Computed values

| Compound | Symmetry | Case | Functional | Remark | d(Si–N) of the most stretched bond at compressive strain εc = 16% [Å] | d(Si–N) of the most stretched bond at compressive strain εc = 16.2% [Å] | d(Si–N) of the most stretched bond at compressive strain εc = 16.5% [Å] | d(Si–N) of the most stretched bond at compressive strain εc = 17% [Å] | d(Si–N) of the most stretched bond at compressive strain εc = 17.5% [Å] | d(Si–N) of the most stretched bond at compressive strain εc = 18% [Å] |
|---|---|---|---|---|---|---|---|---|---|---|
| N4Si3 | No. 176 | β-Si3N4-type structure, in compression along [2-1-10], other stresses relaxed | r²SCAN | the structure may change to another form before the highest stress | 1.764 | 1.765 | 1.766 | 1.768 | 1.770 | 1.770 |